DFT-r2SCAN predicts that SmCr<sub>2</sub>B<sub>6</sub> [Immm, No. 71] has a net moment without 4f moments of 0.00 μB per formula unit. DFT-r2SCAN gives ThCr2Si2-type Co₂PrSi₂ [I4/mmm] a net moment without 4f moments of 0.00 μB per formula unit. DFT-r2SCAN predicts that Sm6Co2Ga [Immm] has a net moment without 4f moments of 0.00 μB per formula unit. DFT-r2SCAN predicts that HoCoGa [Pnma, No. 62] has a net moment without 4f moments of 0.00 μB per formula unit. DFT-r2SCAN predicts that Nd<sub>3</sub>Tl [Pm-3m, No. 221] has a net moment without 4f moments of 1.22 μB per formula unit, a magnetisation without 4f moments of 0.12 T and a spin polarisation at Fermi level percent without 4f moments of 2. r2SCAN+U gives NdCu₃Fe₄O₁₂ (neodymium copper iron oxide) [Im3̄] a net moment without 4f moments of 0.00 μB per formula unit. DFT-r2SCAN predicts that Nd2OsO5 [I4/m] has a net moment without 4f moments of 0.00 μB per formula unit. r2SCAN+U predicts that SmCo(SeO₃)₂Cl [P1̄] has a net moment without 4f moments of 0.00 μB per formula unit.